Calculated properties

ordered GaSb₀.₇₅As₀.₂₅ (P4̄3m, #215), As self-interstitial (Asᵢ); r2SCAN+rVV10 with HSE06 band edges; number of unpaired electrons per defect of charge +1: 0.00; number of unpaired electrons per defect of charge 0: 1; number of unpaired electrons per defect of charge -1: 0.00
Cs₂GeSe₃ (C2/m, #12), (201̄) slab, Cs-terminated, with Se beneath, from the bulk band edges; hybrid DFT (HSE06); EA: 1.17 eV
C₁₆H₁₂N₂O₈ (P1̄, #2), F dopant on an O site (F_O), Wyckoff position 2i (0.31, 0.17, 0.72), chemical potentials set by the decomposition products; r2SCAN+rVV10 with HSE06 band edges; defect formation enthalpy with the Fermi energy at midgap: 1.10 eV
baddeleyite (ZrO₂), O vacancy (V_O), reduced coordinates (0.43, 0.17, 0.66), position 4e; r2SCAN with HSE06 band edges (remark: further charges may be stable); (+2/+1) double donor level above the valence band: 3.55 eV; (+2/+1) double donor level below the conduction band: 1.66 eV; (+1/0) donor level above the valence band: 4.09 eV; (+1/0) donor level below the conduction band: 1.12 eV